Computed values

[r²SCAN+rVV10] LaY5Sb6 (C2/m), (010) surface, Y2Sb2 termination above LaYSb2: surface energy = 1.31 J/m2
[r²SCAN+U] Mn2VSbO6 (P21/c), (10-1) surface, ending in half a plane of O over half a plane of O and O: surface energy = 0.97 J/m2
[DFT-r2SCAN] Sr2YNbO6 (P21/c), (010) surface, ending in O over O and SrO: surface energy = 1.21 J/m2
[DFT-r2SCAN] SrPtIn (Pnma), (001) surface, In termination above Pt: surface energy = 0.96 J/m2
[DFT-r2SCAN] Sc6AsS5 (C2/m), (010) surface, ending in Sc2S2 over Sc2AsS: surface energy = 1.09 J/m2
[DFT-r2SCAN] Sn2IF3 (Cmcm), (172) surface, Sn2IF3 termination above Sn2IF3: surface energy = 0.16 J/m2
[DFT-r2SCAN] Na2YMoO4(PO4) (Ibca), (001) surface, ending in 2 O over Mo: surface energy = 0.36 J/m2
[DFT-r2SCAN] Ba2EuReO6 (Fm-3m), (111) surface, a half-occupied layer of Eu termination above Ba: surface energy = 1.04 J/m2